Relaxed structures from a DFT study of the recoil ejection of H from the surface of initially bare Si(100), with buckled dimers (p(2×2)), then modified (added HF: 1.7 per nm²)

They can include metastable forms, forms that only their symmetry keeps from distorting, and reference structures, such as a clean host or a free molecule. Many lattices were held, and may come from another functional. Learned potentials proposed many of the starting structures, and made any amorphous part.

A slab (2 F, 18 H and 56 Si atoms), relaxed in PBEsol with the first 32 atoms held:
76
Lattice="10.8715 0 0 0 10.8715 0 0 0 24.4" pbc="T T F"
H 0.814 0.797 2.007
H 6.227 0.815 2
H 1.92 1.904 2.007
H 7.338 1.927 2
H 3.515 3.532 2.007
H 8.969 3.509 2
H 4.622 4.638 2.007
H 10.08 4.62 2
H 6.25 6.233 2.007
H 0.791 6.251 2
H 7.356 7.339 2.007
H 1.903 7.362 2
H 3.533 8.945 2
H 8.951 8.968 2.007
H 4.644 10.056 2
H 10.057 10.074 2.007
Si 0 0 2.928
Si 5.436 0 2.928
Si 2.718 2.718 2.928
Si 8.154 2.718 2.928
Si 0 5.436 2.928
Si 5.436 5.436 2.928
Si 2.718 8.154 2.928
Si 8.154 8.154 2.928
Si 4.077 1.359 4.287
Si 9.513 1.359 4.287
Si 1.359 4.077 4.287
Si 6.795 4.077 4.287
Si 4.077 6.795 4.287
Si 9.513 6.795 4.287
Si 1.359 9.513 4.287
Si 6.795 9.513 4.287
Si 8.132 0.023 5.643
Si 5.47 2.678 5.645
Si 10.833 2.749 5.641
Si 2.708 5.448 5.647
Si 8.163 5.424 5.647
Si 0.039 8.123 5.641
Si 5.401 8.193 5.646
Si 2.739 10.849 5.643
Si 1.342 1.357 6.903
Si 4.088 4.056 6.924
Si 6.783 6.815 6.925
Si 9.529 9.514 6.902
Si 6.796 1.342 7.098
Si 9.491 4.081 7.081
Si 1.381 6.791 7.081
Si 4.075 9.53 7.098
Si -0.001 -0.001 8.239
Si 2.726 2.68 8.23
Si 8.145 8.192 8.23
Si 5.435 5.436 8.258
Si 0 5.436 8.449
Si 5.436 0 8.518
Si 8.14 2.725 8.491
Si 2.73 8.148 8.491
Si 9.57 1.285 9.725
Si 1.401 3.992 9.703
Si 9.471 6.88 9.703
Si 1.301 9.587 9.726
Si 4.042 1.483 9.757
Si 6.633 4.046 9.782
Si 4.238 6.827 9.782
Si 6.83 9.39 9.756
Si 3.492 4.724 10.448
Si 7.38 6.149 10.448
Si 2.255 0.495 10.939
Si 0.529 2.17 10.922
Si 10.342 8.702 10.923
Si 8.617 10.378 10.939
Si 4.991 3.112 11.219
Si 5.881 7.761 11.218
H 2.578 0.129 12.363
F 0.119 2.615 12.435
F 10.75 8.258 12.437
H 8.293 10.743 12.363

A slab (2 F, 18 H and 56 Si atoms), relaxed in RPBE with the first 32 atoms held:
76
Lattice="10.8715 0 0 0 10.8715 0 0 0 24.4" pbc="T T F"
H 0.814 0.797 2.007
H 6.227 0.815 2
H 1.92 1.904 2.007
H 7.338 1.927 2
H 3.515 3.532 2.007
H 8.969 3.509 2
H 4.622 4.638 2.007
H 10.08 4.62 2
H 6.25 6.233 2.007
H 0.791 6.251 2
H 7.356 7.339 2.007
H 1.903 7.362 2
H 3.533 8.945 2
H 8.951 8.968 2.007
H 4.644 10.056 2
H 10.057 10.074 2.007
Si 0 0 2.928
Si 5.436 0 2.928
Si 2.718 2.718 2.928
Si 8.154 2.718 2.928
Si 0 5.436 2.928
Si 5.436 5.436 2.928
Si 2.718 8.154 2.928
Si 8.154 8.154 2.928
Si 4.077 1.359 4.287
Si 9.513 1.359 4.287
Si 1.359 4.077 4.287
Si 6.795 4.077 4.287
Si 4.077 6.795 4.287
Si 9.513 6.795 4.287
Si 1.359 9.513 4.287
Si 6.795 9.513 4.287
Si 8.133 0.022 5.669
Si 5.468 2.682 5.674
Si 10.838 2.743 5.669
Si 2.709 5.447 5.674
Si 8.163 5.424 5.674
Si 0.033 8.129 5.669
Si 5.403 8.19 5.674
Si 2.738 10.85 5.669
Si 1.347 1.356 6.96
Si 4.088 4.06 6.978
Si 6.784 6.812 6.978
Si 9.524 9.516 6.96
Si 6.794 1.34 7.146
Si 9.491 4.077 7.129
Si 1.38 6.795 7.129
Si 4.077 9.532 7.146
Si 0 0 8.317
Si 2.736 2.677 8.308
Si 5.436 5.436 8.342
Si 8.135 8.195 8.308
Si 0 5.436 8.518
Si 5.436 0 8.595
Si 8.138 2.723 8.564
Si 2.734 8.149 8.564
Si 9.573 1.29 9.822
Si 1.414 4.003 9.793
Si 9.457 6.869 9.793
Si 1.298 9.583 9.822
Si 4.047 1.487 9.864
Si 6.636 4.046 9.889
Si 4.236 6.826 9.888
Si 6.824 9.385 9.864
Si 3.498 4.726 10.589
Si 7.373 6.147 10.59
Si 0.53 2.19 11.037
Si 10.342 8.683 11.037
Si 2.258 0.491 11.053
Si 8.613 10.382 11.053
Si 5.013 3.099 11.376
Si 5.858 7.774 11.376
H 2.603 0.108 12.464
H 8.268 10.765 12.464
F 0.106 2.647 12.559
F 10.766 8.224 12.558
